Computed values

According to LDA, ordered W0.5Mo0.5STe (Cm) (remark: doubtful: it includes the strain energy of another functional's geometry) has an enthalpy of formation of -0.60 eV/atom.